Within DFT (r2SCAN), AsInSeZn (I2_12_12_1, No. 24) is found to have a theoretical bandgap of 0.7 eV.
In experiments on BaIn2Sb4 (Pnma), the band gap is 0.1 eV (approximate). BaIn2Sb4 (Pnma, No. 62) was studied in hybrid DFT (HSE06), where its theoretical bandgap equals 0.6 eV.
Be2CuGaTe4 (I-4, No. 82) was studied in hybrid DFT (HSE06), where its theoretical bandgap equals 1.6 eV.
α-scandium oxyhydroxide was studied in hybrid DFT (HSE06), where its theoretical bandgap equals 6.5 eV.
As measured, LiGaTe2 (I-42d) has a band gap of 2.41 eV (chalcopyrite, single crystal, 298 K). chalcopyrite lithium gallium telluride was studied in r2SCAN+rVV10, where its theoretical bandgap equals 2.0 eV.
Within hybrid DFT (HSE06), ordered Ge0.125Si0.875 (P-43m, No. 215) is found to have a theoretical bandgap of 0.9 eV.
I16O80Pr15Tm (C2, No. 5) was studied in DFT (r2SCAN) (remark: 4f levels left out), where its theoretical bandgap equals 1.9 eV.
Hf4O32RuSr23 (Cmmm, No. 65) was studied in r2SCAN0, where its theoretical bandgap equals 4.6 eV.